Simulation summary

sX-LDA run on hexagonal SrHOCl [P63mc, No. 186], +2.25% biaxial strain in the (11-20) plane finished: calculated bandgap = 5.84 eV
LAK run on tetragonal RuCoYGe2 [I-4m2, No. 119] finished: calculated bandgap = 0.00 eV
PBEsol run on cubic InRu2Pa [Fm-3m, No. 225], -0.8% biaxial strain in the (001) plane finished: calculated bandgap = 0.00 eV
HSE06 run on Mg2NiCu3 [R-3m] finished: calculated bandgap = 0.00 eV